DFT results

Formula	Symmetry	System	Functional	Result
Mo2ZrS6	-	two-dimensional crystal	r2SCAN+rVV10	WF 6.08 eV
trigonal NiPO4	P3121	-	optB88-vdW	maximum local spin moment 1.889 μ_B
orthorhombic PtRuS4	Cmmm	keeping the RuSnS4 lattice	LAK	density of states within about 0.2 eV of the Fermi energy 0.935 states/eV per atom
cubic AlAgLi2	F-43m	-	rev-vdW-DF2	E_form -0.25 eV per atom
trigonal WTaS2Se2	P3m1	+2.4% uniaxial deformation along [1-100]	PBE+D3(BJ)	cell volume per atom 19.6 Å^3/atom
Ti4GaC2Bi	P-6m2	-	PET-OMat-S (machine-learned potential)	bulk modulus B 117 GPa
hexagonal Zn2MgO3	P63mc	P = 12 GPa	PW91	cell volume per atom 11.3 Å^3/atom
cubic Pt3Sc	Pm-3m	keeping the GdPt3 lattice	PBEsol	calculated band gap 0.00 eV